crystal; space group; system; functional; remark; result
Cu(C2H4) adsorbed on Al/Cu-terminated η2-CuAl(001) (axes b < c < a); -; -; optB88-vdW//rev-vdW-DF2; the same calculation in rev-vdW-DF2 missed its lab check; reaction energy of formation from solid copper, gaseous CH4 and gaseous H2 1.64 eV
splitting of surface-bound SiHCl3 into adsorbed SiHCl2 and one chlorine adatom on the silicon-terminated (112) face of tetragonal MoSi2 precovered with 6.5 bromine atoms per square nanometer; -; lateral cell area: 1.24 nm²; harmonic transition-state theory on r²SCAN+rVV10//rev-vdW-DF2; "the same calculation in rev-vdW-DF2 missed its lab check on clean surfaces' barriers; the surface itself rearranges; the layer rearranges into a lower form than its reference; the layer has a lower arrangement that the search missed; the barrier may be too high, as the path starts above the reactants' lowest state; counts from the reactant's rearranged layer; the top may be too high, as its layer is in a higher form than the reactant's"; "decadic logarithm of the forward rate coefficient in s⁻¹ at 200 °C -13.1; decadic logarithm of the forward rate coefficient in s⁻¹ at 300 °C -8.8; decadic logarithm of the forward rate coefficient in s⁻¹ at 400 °C -5.8"
cubic diamond (carbon); -; Hf_C, charge +1, spin 1/2, about Cs symmetry, nucleus: C with 4 C at 1.48 to 1.57 Å, 3.28 Å from the atom with the most spin, mean of 2 alike; r²SCAN on HSE06 geometries; in a test radical the isotropic part was over 25% off the all-electron value; "carbon-13 contact hyperfine coupling 10.7 MHz; ¹³C anisotropic hyperfine parameter b (A∥ = a + 2b) 0.66 MHz"
cubic molybdenum; Im-3m; randomly distributed substitutional Zr on Mo sites, c = 3.0/100 per lattice site; LDA on PBEsol geometries; -; density of states at the Fermi level 0.54 states/(eV atom)
clean Ru(10-10); -; ordered monolayer of the amine C4H11N (R-NH2 → RNH2*, R = butyl), molecules packed at 4.36 per nm², 1 to a cell; r²SCAN+rVV10 on rev-vdW-DF2 geometries; "this kind of calculation missed its lab check; such changes were mostly too negative"; Φ_coated − Φ_uncoated -2.79 eV
a shorted capacitor of tetragonal (P4mm) PbZr0.5Ti0.5O3 (001) between Co-ended CoAl(001) electrodes; -; 16 cation planes thick, ending in (Zr,Ti)O2 below and PbO above, ordered alloy, CsCl-type CoAl strained to fit the film, abrupt single-domain model, polarized away from the top interface; r²SCAN+rVV10; "not checked against measurements; sensitive to spin; a band edge is near the Fermi level in r2SCAN+rVV10, so carriers may spill into the film"; out-of-plane electric field E_film (negative if opposed to the polarization P) -4.2 MV/cm
adlayer of MoCp on Si-terminated Mo5Si3(110); -; lateral cell area: 1.68 nm²; RPBE//rev-vdW-DF2; "not checked against measurements; a forced packing, past saturation"; mean reaction energy per adsorbate for forming the adlayer from Mo(s), CH4(g) and H2(g), at 6.0 nm⁻² 8.27 eV
bare, unpassivated (001) surface of the monoclinic polymorph of HfO2; -; "surface O atom (bonded to 2 Hf; level with the adsorbate-free surface's top heavy atom) beside intact adsorbed SiMe3Cl, surface concentration Γ = 0.95 nm⁻²"; r²SCAN ΔSCF on r²SCAN+rVV10 geometries; "its lab check passed, but had no case like this; the surface is metastable, as it has a lower form; at best metastable, as a reacted form is lower; a bond of the surface opens"; "BE(O 1s) relative to E_vac of the surface prior to adsorption (single-line experimental calibration) 534.94 eV; oxygen 1s core-electron binding energy shift (ΔCEBE) from the same level in the substrate -1.10 eV; O 1s core-level shift excluding final-state screening, relative to the same line of the substrate -1.10 eV; O 1s XPS shift due to final-state effects, measured from the substrate's own peak 0.00 eV"
reaction Ir(MeCp)(cod)* → Ir(MeCp)* + cod* on Ir(211) precovered with 7.7 O per nm²; -; 1.82 nm² cell, cod: 1,5-cyclooctadiene; rev-vdW-DF2; "this method missed its lab check on clean surfaces' barriers; DFT didn't follow the whole path"; apparent activation energy relative to the gas-phase reactant -1.16 eV
amorphous Ga-Zn oxide (Ga:Zn = 2:1); -; "O atom (bonded to 1 Ga and 2 Zn; 3.18 Å from the defect) at an O vacancy holding one H (charge +1; as H on metal; the missing O was bonded to 2 Ga and 1 Zn; nearest metals Ga at 1.6 Å, Zn at 1.9 Å, Ga at 2.1 Å, Zn at 3.4 Å and Zn at 3.7 Å)"; LAK on r²SCAN geometries; "such values missed their lab check; a learned potential made the glass"; electric quadrupole coupling constant C_Q of the O-17 nucleus 3.13 MHz
the aqueous equilibrium [Ca(NH2OH)(H2O)7]²⁺ ⇌ [Ca(NH2OH)(OH)(H2O)6]⁺ + H⁺; -; ligand, in any protonation state: hydroxylamine; r²SCAN-D4/SMD//B3LYP-D4 with no outer waters and a literature proton hydration energy; "the same calculation in ωB97M-V/SMD missed its lab check; the method's mean absolute error on like measurements is 4.0 log units"; ionisation constant pKa at 25 °C 11.1
bare ZnO(10-10) in the wurtzite structure; -; ordered monolayer of the thiol C11H24S (R-SH → RS* + H*, R = undecyl, H* on a surface anion); rev-vdW-DF2; "not checked against measurements; a small difference, which magnifies errors"; "energy change per molecule added on taking the packing density from 2.98 to 3.98 per nm² (negative if energy is released) -2.5 eV; energy change per molecule added on taking the packing density from 3.98 to 4.47 per nm² (negative if energy is released) -1.8 eV"